Calculated properties

| crystal | system | method | remark | log10 of the uptake selectivity for W(110) over Si₃N₄ (ratio of rates) at 150 °C | log10 of the uptake selectivity for W(110) over Si₃N₄ (ratio of rates) at 250 °C | log10 of the uptake selectivity for W(110) over Si₃N₄ (ratio of rates) at 350 °C |
|---|---|---|---|---|---|---|
| bare W(110) versus amorphous Si3N4 with 4.3 NH2 and 4.3 NH per nm² | initial uptake of Mo(C6H6)2 after the inhibitor acetic acid (100 Pa; a layer with a one-molecule gap in each cell wherever it stays), precursor at 10 Pa | transition-state theory on rev-vdW-DF2//r²SCAN+rVV10 (no better than guessing on published processes) | this method missed its lab check on sticking probabilities; first steps on ideal surfaces, not a film's selectivity; one patch of a glass that a learned potential made; the slab has a lower form; this approach missed its lab check on selectivity; uptake on Si3N4 is rough; uptake on W(110) is rough | -32.3 | -26.2 | -22.0 |